First-principles data

According to r2SCAN+D4, La₂GeI₂ [R3̄m] has a crystal density of 5.26 g/cm^3 and an energy above the convex hull of competing phases of -20 meV/atom.